LaMg9Zn2 in I41/amd
functional: DFT-r2SCAN
Re(ε) at 633 nm: -20
imaginary part of the dielectric constant at a wavelength of 633 nm: 22

Ca8Rh in Fm-3m, cubic
functional: DFT-r2SCAN
magnetic moment: 0.13 μB per atom

K3WBr2Cl6 in C2/m
functional: r2SCAN+U+rVV10
cell volume per atom: 31.2 Å³/atom

Ag4TeCl2 in Cc
functional: r2SCAN+rVV10
E_above_hull: 25 meV atom⁻¹
atomisation energy per atom: 2.95 eV per atom
theoretical density: 6.45 g/cm^3
formation energy with SOC: -0.397 eV per atom

MnPd3Pt12 in P4/mmm, tetragonal
functional: DFT-r2SCAN
electronic density of states at the Fermi level N(EF): 1.36 per eV per atom

RbCeScSe5 in Cmcm, orthorhombic
functional: r2SCAN+rVV10
DOS effective mass md* of the conduction band: 23 m_e
effective conduction band density of states (300 K): 2.7e+21 per cm³
spacing of the two lowest CBs: 0.00 eV
effective hole mass: 0.79 m_e
valence-band density-of-states effective mass: 1.1 m_e
effective DOS Nv (T = 300 K): 3.1e+19 per cm³

Ba3Hf2VO9 in C2/m, monoclinic
functional: DFT-HSE06
calculated band gap: 2.69 eV

Ac3AgCo2O9 in Cc
functional: DFT-HSE06
calculated minimum vertical gap between the valence and conduction bands: 1.62 eV
calculated band gap with SOC: 1.56 eV